Simulation summary

crystal; symmetry; system; functional; result
Sn2SSe; #166; -; SevenNet-0 (machine-learned potential); volume 26 Å³/atom
MoSTe; -; free-standing 2D crystal, two layers, turned 180°, S over Mo; HSEsol; calculated smallest direct gap 0.844 eV